Al_Si at the NiSi(212)/Si(001) interface, impurity sheet density 1.69×10¹⁴ cm⁻² by HSE06 (remark: a nearly equal site gives another shift; an idealized interface; the same calculation in r2SCAN failed its lab check) => shift of the electron barrier (doped less clean) 0.06 eV
ZrMo₂(100) deposited on KNiF₃(100) by r2SCAN+rVV10 => shortest distance across 2.20 Å, interface dipole -0.35 eV
β-Al₁.₂₅In₀.₅Ga₀.₂₅O₃/β-AlIn₀.₅Ga₀.₅O₃ interface, coherently strained to (2̄01)-oriented β-Ga₂O₃ by a dielectric-dependent hybrid + spin-orbit coupling (remark: this method failed a lab check: barrier for holes) => hole barrier from the first layer into the second -0.123 eV
InAs(110)/InGaAs₂(100) [zincblende (110)], lattice match 3 by r2SCAN+rVV10 with dielectric-dependent hybrid r2SCAN band edges (remark: this method missed its lab check) => valence offset (film less substrate) -0.03 eV, conduction offset (film less substrate) -0.33 eV
Mg₂Au/AlN(0001) Schottky contact by r²SCAN => interface energy 1.82 J/m²
CdGeAs₂(100)/MgSiAs₂(001), lattice match 3 by HSE06 (remark: not checked against measurements) => valence offset (film less substrate) 0.38 eV, conduction offset (film less substrate) -0.92 eV
Al in place of Ge or Si at the interface of Ge on Si0.25Ge0.75(001), 1.59×10¹⁴ per cm² by r²SCAN (remark: the alloy is an ordered stand-in) => energy relative to the main interface site (in place of Ge, in the first atomic layer of Ge) 0.01 eV, energy relative to the main interface site (in place of Ge, in the second atomic layer of Ge) 0.00 eV, energy relative to the main interface site (in place of Ge, in the interior of Ge) -0.03 eV
substitutional C on the As site at the In₀.₅Al₀.₅As/In₀.₅Ga₀.₅As(001) interface, impurity sheet density 1.44×10¹⁴ cm⁻² by HSE06 => energy relative to the main interface site (in place of As, in the interior of In0.5Ga0.5As) 0.20 eV, energy relative to the main interface site (in place of As, in the first atomic layer of In0.5Ga0.5As) 0.12 eV, energy relative to the main interface site (in place of As, in the second atomic layer of In0.5Al0.5As) 0.00 eV, energy relative to the main interface site (in place of As, in the interior of In0.5Al0.5As) 0.05 eV
Hf₅Te₄(100) deposited on tetragonal PbTiO₃(100) by r2SCAN+rVV10 => shortest distance across 1.93 Å, interface dipole -0.17 eV
Zn_Ga substitutional defect at the HfN(111)/GaN(0001) heterointerface, impurity sheet density 2.85×10¹⁴ cm⁻² by HSE06 (remark: another sort of site lies lower; the cell has a built-in field; a lone dopant may differ; an idealized interface; the same calculation in r2SCAN failed its lab check on Si and Ge) => electron barrier 1.93 eV, hole barrier 1.27 eV
AlGaAs₂(100) [zincblende (110)]/ZnSnAs₂(110) by r2SCAN+rVV10 with dielectric-dependent hybrid r2SCAN band edges (remark: not checked against measurements) => valence offset (film less substrate) -0.48 eV, conduction offset (film less substrate) 0.75 eV
C2/c SrSiO3(10-1) on Fm-3m CaO(100) by r2SCAN+rVV10 => work of separation 0.56 J/m², shortest distance across 2.26 Å, interface dipole 0.77 eV